DFT results

MACE-MPA-0 (machine-learned potential) run on Au2HgSiS3Te [Cm, monoclinic] finished: lowest zone-center optical phonon frequency (negative if imaginary) = 15.68 cm-1
r²SCAN run on AgTlI2 (silver thallium iodide) [I4/mcm, tetragonal], at 1 gigapascals finished: lowest zone-center optical phonon frequency (negative if imaginary) = 23.28 cm-1
HISS run on TaNiSi [F-43m], +2% biaxial strain in the (001) plane, other dimensions held finished: lowest zone-center optical phonon frequency (negative if imaginary) = 226.5 cm-1
HSE06 run on V4MoC4 (vanadium molybdenum carbide) [I4/m, tetragonal] finished: lowest zone-center optical phonon frequency (negative if imaginary) = 123.5 cm-1
PET-MAD-S 1.6 (machine-learned potential) run on Zr2Ge (zirconium germanide) [P4/nmm, tetragonal] finished: lowest zone-center optical phonon frequency (negative if imaginary) = 96.00 cm-1
HSE06 run on WZnAl2 intermetallic [I-4m2, tetragonal], at 15 gigapascals finished: lowest zone-center optical phonon frequency (negative if imaginary) = 160.7 cm-1
PET-OMAD-S (machine-learned potential) run on Na2HgSiS2Se2 [Fmm2, orthorhombic] finished: lowest zone-center optical phonon frequency (negative if imaginary) = 29.64 cm-1
PET-OMat-S (machine-learned potential) run on Ag2CuIn intermetallic [Pmmm, orthorhombic] (remark: doubtful) finished: lowest zone-center optical phonon frequency (negative if imaginary) = 66.96 cm-1